When orthorhombic FeMo<sub>2</sub> (Fmmm, #69) (uniaxial strain ∥ [001]: +3%) is calculated with PET-OMat-S (machine-learned potential), the energy relative to the unstrained cell is 7.064 meV/atom and the uniaxial stress, positive in tension is 5.481 GPa.

When 1T-hafnium diselenide (under biaxial strain of -1.6% in the (0001) plane) is calculated with PBE+D3(BJ), the energy relative to the unstrained cell is 5.832 meV/atom and the mean in-plane stress, positive in tension is -2.428 GPa.

We ran rigid-ion Morse (force field) on orthorhombic SnTiBa<sub>2</sub>O<sub>6</sub> (Pmm2, #25) (under biaxial strain of -1.2% in the (100) plane) (remark: doubtful) and found that its energy relative to the unstrained cell is 3.295 meV/atom and its mean in-plane stress, positive in tension is -3.345 GPa.

When monoclinic Zn<sub>5</sub>MgO<sub>6</sub> (Cm, #8) (+1.6% biaxial strain parallel to (001), zero out-of-plane strain) is calculated with SevenNet-l3i5 (machine-learned potential), the energy relative to the unstrained cell is 5.385 meV/atom and the mean in-plane stress, positive in tension is 4.224 GPa.

When rhombohedral Ge<sub>3</sub>Si (R3m, #160) (strained +1.2% in shear between [0001] and [11-20]) is calculated with revTPSS, the energy relative to the unstrained cell is 0.467 meV/atom and the shear stress is 0.556 GPa.

When tetragonal ZnMg<sub>4</sub>O<sub>5</sub> (I4/m, #87) (under biaxial strain of +1% in the (001) plane) is calculated with PET-OMAD-S (machine-learned potential), the energy relative to the unstrained cell is 1.754 meV/atom and the mean in-plane stress, positive in tension is 2.897 GPa.

We ran PBE+D3 on ceria (CeO<sub>2</sub>) (uniaxial strain ∥ [111]: +4.5%) and found that its energy relative to the unstrained cell is 10.73 meV/atom and its uniaxial stress, positive in tension is 5.506 GPa.

We ran Tersoff (force field) on wurtzite GaN (P63mc) (+1.5% uniaxial strain along [11-20]) and found that its energy relative to the unstrained cell is 2.066 meV/atom and its uniaxial stress, positive in tension is 3.931 GPa.